DFT results

formula; system; theory; remark; outward kinetic energy left to the F once it has escaped (estimated after a recoil of 8.604 eV) [eV]; outward kinetic energy left to the F once it has escaped (estimated after a recoil of 10.45 eV) [eV]
fluorinated monoclinic HfO2(001), with 7.6 bridging F per nm², then modified (added HF: 0.9 per nm²); recoil ejection of F from the surface, outermost F coordinated to 1 Hf of the surface, kicked straight out along the normal, lateral cell area 1.06 nm², 0 K; r²SCAN molecular dynamics; not checked against measurements; 0.59; 2.42